α-aluminum(III) oxide, (Ga_Al–Si_Al) defect complex, minimum-energy configuration at every charge state by DD-r2SCAN (remark: not checked against measurements) → lowest diagonal component of the elastic dipole tensor in its principal axes, for charge state -1 and a Fermi level at the valence band edge (positive if it swells the crystal) 8.0 eV, P2 (principal elastic dipole components ordered P1 ≤ P2 ≤ P3, positive = expansive), q = -1, EF = E_VBM 25.4 eV, maximum eigenvalue of the elastic dipole tensor Pij for q = -1 and EF = E_VBM (positive = expansive) 25.4 eV
4H-carborundum (P63mc), (Sc_Si–v_C) defect complex, minimum-energy configuration at every charge state by DD-r2SCAN (remark: not checked against measurements) → lowest diagonal component of the elastic dipole tensor in its principal axes, for charge state +1 and a Fermi level at the valence band edge (positive if it swells the crystal) 0.5 eV, P2 (principal elastic dipole components ordered P1 ≤ P2 ≤ P3, positive = expansive), q = +1, EF = E_VBM 8.1 eV, maximum eigenvalue of the elastic dipole tensor Pij for q = +1 and EF = E_VBM (positive = expansive) 13.8 eV
monoclinic hafnium(IV) oxide, (F_O–Lu_Hf) defect complex, minimum-energy configuration at every charge state by DFT-r2SCAN (remark: not checked against measurements) → lowest principal value of the force dipole tensor at defect charge q = 0 (positive when it dilates the crystal) 3.4 eV, P2 (q = 0), elastic dipole tensor eigenvalue with P1 ≤ P2 ≤ P3 (positive for expansion) 5.8 eV, maximum eigenvalue of the elastic dipole tensor Pij for q = 0 (positive = expansive) 9.1 eV
low quartz (silicon(IV) oxide), (C_Si–K_i) defect complex, minimum-energy configuration at every charge state by DFT-r2SCAN (remark: depends on the cell's size; not checked against measurements) → lowest diagonal component of the elastic dipole tensor in its principal axes, for charge state +1 and a Fermi level at the valence band edge (positive if it swells the crystal) -4.4 eV, P2 (principal elastic dipole components ordered P1 ≤ P2 ≤ P3, positive = expansive), q = +1, EF = E_VBM -3.6 eV, maximum eigenvalue of the elastic dipole tensor Pij for q = +1 and EF = E_VBM (positive = expansive) 6.4 eV